{"formula": "Si: silicon with 2 Pt and 2 H added, in charge state −2, structure 8eb3fe", "xc": "PBEsol", "E − E_start [eV]": 0.38}